{"compound": "bare Ru(0001)", "system": "surface Ru atom (bonded to 9 Ru, and to Cl of the adsorbate; level with the adsorbate-free surface's top heavy atom; one of 6 alike) beside intact adsorbed ZrCl4, coverage 0.99 per nm²", "method": "r²SCAN ΔSCF on r²SCAN+rVV10 geometries", "remark": "its lab check passed, but had no case like this", "Ru 3d5/2 core-level binding energy (CLBE, Fermi-level reference, aligned to one measured peak) [eV]": 279.67, "Ru 3d5/2 core-level shift with respect to the substrate line [eV]": -0.33, "initial-state contribution to the substrate-referenced ruthenium 3d5/2 binding-energy shift [eV]": -0.26, "final-state (screening) contribution to the Ru 3d5/2 binding energy shift from the substrate line [eV]": -0.07}